Simulation summary

[DD-PBE0 on HSE06 geometries] gallium mononitride, defect pair of interstitial lithium and an iron dopant on a gallium site, charge +1, spin 5/2, about Cs symmetry, nucleus: Ga with 4 N at 1.94 to 1.95 Å, 3.2 Å from the atom with the most spin, mean of 2 alike (remark: the isotropic part lacks core polarization): Fermi contact term for ⁶⁹Ga = 7.04 MHz, axial hyperfine coupling constant b of ⁶⁹Ga (with A∥ = a + 2b) = 1.03 MHz